Simulation summary

r²SCAN+rVV10 gives hexagonal Er3LiSiS7 (P6_3) a largest coupling of a longitudinal thickness vibration of 28.2 %, a largest longitudinal piezoelectric strain coefficient of 77.7 pC/N, a largest longitudinal piezoelectric stress coefficient of 2.07 C/m², a largest transverse coefficient e31,f of a clamped film of 2.24 C/m², a largest longitudinal piezoelectric voltage coefficient of 235.7 mV m/N and a largest harvesting figure e31,f²/ε of 22.7 GPa. r²SCAN+rVV10 predicts that monoclinic TiLi2S3 (C2/m) has a density of 2.70 g/cm³, an energy above competing phases of -40 meV/atom and a cohesive energy of 4.46 eV/atom. HSE06+D3 gives rhombohedral B4COCl6 (R3m) a calculated least direct gap of 5.44 eV, a density of 1.81 g/cm³ and an energy above competing phases of 344 meV/atom. r²SCAN predicts that cubic rubidium hexafluoromanganate(IV) has a density of 3.72 g/cm³, an energy above competing phases of -61 meV/atom and a cohesive energy of 4.12 eV/atom. Measurements on it find a density of 3.7 g/cm³ (cubic, K2PtCl6 type, flotation).